{"formula": "Cd16PdTe16", "sg": "R3m", "case": "(11-23) slab", "xc": "r2SCAN meta-GGA", "surface energy [J/m²]": 0.38}
{"formula": "Cu4S3", "sg": "P21212", "case": "(001) slab", "xc": "r2SCAN meta-GGA", "surface energy [J/m²]": 0.47}
{"formula": "TaNbO5", "sg": "I41md", "case": "(101) surface", "xc": "r2SCAN meta-GGA", "surface energy [J/m²]": 1.04}
{"formula": "half-Heusler HfIrAs", "case": "(111) slab", "xc": "r2SCAN meta-GGA", "surface energy [J/m²]": 1.81}
{"formula": "HgCd2F6", "sg": "P-6", "case": "(10-12) slab", "xc": "r²SCAN+rVV10", "surface energy [J/m²]": 0.85}
{"formula": "CuMg(OH)3", "sg": "P212121", "case": "(111) surface", "xc": "r²SCAN+U+rVV10", "surface energy [J/m²]": 0.65}
{"formula": "CuZr4Se4S4", "sg": "F-43m", "case": "(100) surface", "xc": "r2SCAN meta-GGA", "surface energy [J/m²]": 0.48}
{"formula": "hexagonal antiperovskite Ba3SbN", "sg": "P63/mmc", "case": "(10-10) slab", "xc": "r²SCAN+rVV10", "surface energy [J/m²]": 0.56}